At the PBEsol level, migration of Ar atoms through the bulk ruthenium lattice (remark: the same calculation in r2SCAN missed its lab check) shows a vacancy-mediated migration barrier of substitutional Ar on Ru sites, as an Ar–vacancy pair of 3.18 eV.